{"formula": "Be2ZnSe3", "sg": "Cc", "case": "(001) plane strained biaxially by +3.6%", "xc": "TASK", "calculated smallest valence-to-conduction band gap at the same k-point [eV]": 4.069}
{"formula": "Al7PAs5Sb", "sg": "R3m", "xc": "r2SCAN-L", "calculated smallest valence-to-conduction band gap at the same k-point [eV]": 1.057}
{"formula": "YCO", "sg": "C2/m", "case": "at the lattice parameters of LaCO", "xc": "DD-RSH-CAM", "calculated smallest valence-to-conduction band gap at the same k-point [eV]": 5.596}
{"formula": "ordered ZnSn0.5Si0.5N2", "sg": "I-4", "case": "(001) plane strained biaxially by -2%", "xc": "DFT-LDA", "calculated smallest valence-to-conduction band gap at the same k-point [eV]": 2.098}
{"formula": "Rb3VO4", "sg": "I-42m", "case": "on the lattice of K3VO4", "xc": "r2SCANh", "calculated smallest valence-to-conduction band gap at the same k-point [eV]": 5.032}
{"formula": "InGa2Al3Sb6", "sg": "P3m1", "case": "-2% biaxial strain in the (11-20) plane", "xc": "hybrid DFT (HSE06)", "calculated smallest valence-to-conduction band gap at the same k-point [eV]": 0.716, "strain energy [meV per atom]": 8.680, "mean biaxial stress (tension positive) [GPa]": -2.345}
{"formula": "ordered PbS0.8Se0.2", "sg": "I4/mmm", "xc": "hybrid DFT (HSE06)", "calculated smallest valence-to-conduction band gap at the same k-point [eV]": 0.793, "hole effective mass mh* harmonically averaged over directions [m₀]": 0.147}
{"formula": "orthorhombic SiS2", "sg": "Ibam", "case": "under uniaxial strain of +3% in the [100] direction, other dimensions fixed", "xc": "DD-RSH-CAM", "calculated smallest valence-to-conduction band gap at the same k-point [eV]": 5.758}